First-principles data

Within harmonic transition-state theory on r²SCAN+rVV10//rev-vdW-DF2, the surface reaction CH3CH(CH3)OH* → CH3CH(CH2)OH* + H* on the (110) face of molybdenum with 1.1 preadsorbed C6H5CH3 per nm² (surface cell area 1.75 nm²) (remark: the same calculation in rev-vdW-DF2 missed its lab check on clean surfaces' barriers; any barrier to entering the layer is left out; may be too fast, as any rise to the separated fragments isn't counted) is found to have a log10 of the probability of reaction per impinging gas molecule at 300 °C, provided the layer does not block it of -1.4.